Calculations on monoclinic Fe₃Se₄ (No. 12) (no spin) with DFT (PBEsol) yield a mean nearest-neighbour distance of 2.346 Å.
Calculations on trigonal ordered Zr₀.₅Hf₀.₅O₂ (No. 164) (on the lattice of ZrTiO4) with PBE+D3(BJ) yield a mean nearest-neighbour distance of 2.076 Å and a mean distance between the hafnium site and the 6 closest atoms of 2.078 Å.
With DFT (PBE), we obtain for rhombohedral CdCO₃ (No. 167) (on the lattice of MgCO3) a mean nearest-neighbour distance of 1.444 Å and a mean distance between the cadmium site and the 6 closest atoms of 2.140 Å.
Calculations on orthorhombic ordered Hf₀.₂₅Zr₀.₇₅O₂ (No. 25) (+1.5% biaxial strain in the (010) plane, other dimensions held) with DFT (PBE) yield a mean nearest-neighbour distance of 2.074 Å, a d_min(Hf–first shell) of 2.068 Å and a longest Hf–neighbour distance in the first coordination sphere of 2.078 Å.
Calculations on tetragonal Bi₂O₂Te (No. 139) (on the lattice of Bi2O2Se) with DFT (PBEsol) yield a mean nearest-neighbour distance of 2.494 Å and a mean distance between the tellurium site and the 20 closest atoms of 3.527 Å.
With DFT (PBE), we obtain for tetragonal Hf₃GeO₈ (No. 115) (on the lattice of Hf3ZrO8) a mean nearest-neighbour distance of 2.031 Å and a mean distance between the germanium site and the 4 closest atoms of 2.006 Å.
Calculations on tetragonal SrPbTi₂O₆ (No. 99) (on the lattice of CaPbTi2O6) with DFT (PBE) yield a mean nearest-neighbour distance of 1.998 Å and a mean distance between the strontium site and the 4 closest atoms of 2.565 Å.
Calculations on Ga (Cmce) (+1% biaxial strain in the (100) plane, other dimensions held) with DFT (PBEsol) (remark: doubtful: the k-mesh, or the interpolation on it, may be too coarse) yield a mean nearest-neighbour distance of 2.512 Å, a d_min(Ga–first shell) of 2.512 Å and a longest Ga–neighbour distance in the first coordination sphere of 2.798 Å.
Calculations on Sr2HfGeO6 (Fm-3m) (on the lattice of Sr2HfSnO6) with r2SCAN meta-GGA yield a mean nearest-neighbour distance of 2.169 Å and a mean distance between the germanium site and the 6 closest atoms of 1.971 Å.
With PBE+D3(BJ), we obtain for trigonal WVSe₄ (No. 164) (on the lattice of WMoSe4) a mean nearest-neighbour distance of 2.508 Å and a mean distance between the vanadium site and the 6 closest atoms of 2.480 Å.
With DFT (PBEsol), we obtain for rhombohedral LaInO₃ (No. 167) (+2% uniaxial strain along [0001], other dimensions held) a mean nearest-neighbour distance of 2.193 Å, a d_min(O–first shell) of 2.162 Å and a longest O–neighbour distance in the first coordination sphere of 2.319 Å.
Calculations on MoN (P-6m2) (on the lattice of NbN) with DFT (PBE) yield a mean nearest-neighbour distance of 2.235 Å and a mean distance between the molybdenum site and the 6 closest atoms of 2.235 Å.